RPBE on rescaled r²SCAN geometries predicts that a freestanding 0.92 nm thick membrane with (010) surface orientation, made of dinickel silicide (Pnma) (5 atomic layers) (remark: this method missed its lab check on elements' work functions) has a work function of 4.77 eV.